Simulation summary

Crystal	System	Functional	Remark	Result
Mg at the coincidence interface between Rh(111) and bilayer graphene	area per solute 0.81 nm², commensurate at 13:16 surface cells, twist angle of 13.9°, in-plane strains of -1.6% and -1.6% in the graphene	r²SCAN+rVV10	not checked against measurements; an idealized interface, with no sites tried inside the graphene; the host has moments that may be an artifact	free-surface segregation energy from a substitutional site in bulk Rh (negative if bound) (solute on the graphene fracture surface) 2.39 eV
Al segregant at the O-terminated Rh(111)/SiO2(0001) coincidence interface (SiO2 as α-quartz)	0.81 nm² of interface per solute atom, surface cell ratio 13:4, relative rotation 13.9°, residual SiO2 strain -1.5% / -1.5%	r2SCAN	not checked against measurements; an idealized interface, with no sites tried inside the SiO2; may depend strongly on the coverage; the host has moments that may be an artifact; the fracture surfaces are metastable; the bare oxygen-rich face may have a lower form	free-surface segregation energy in rhodium, solute on the Rh fracture surface, referenced to a bulk substitutional site (negative if bound) -0.42 eV
Ta at the coincidence interface of Rh(111) with Ta-terminated WC-type TaN(0001)	1.00 nm² of interface per solute atom, surface cell ratio 16:13, relative rotation 13.9°, residual TaN strain 1.5% / 1.5%	r2SCAN	not checked against measurements; an idealized interface, with no sites tried inside the TaN; the host has moments that may be an artifact; the conductor would break within itself first	free-surface segregation energy in rhodium, solute on the Rh fracture surface, referenced to a bulk substitutional site (negative if bound) -0.31 eV
Ge solute at the Σ3 (112)[1-10] STGB in fcc Rh	solute coverage of one atom per 0.71 nm²	r2SCAN	not checked against measurements	E(solute at its most stable site on either fracture surface) − E(solute on a substitutional site in bulk Rh) -1.36 eV
Cu solute atom at a CSL interface of Rh(111) and Ti(0001)	Γ = 1/1.00 atoms/nm², 16:13 interface supercell, twisted by 13.9°, Ti lattice strained 1.6% and 1.6%	r2SCAN	not checked against measurements; an idealized interface, with no sites tried inside the Ti; a lower structure may exist; the conductor would break within itself first	free-surface segregation energy in rhodium, solute on the Rh fracture surface, referenced to a bulk substitutional site (negative if bound) -0.39 eV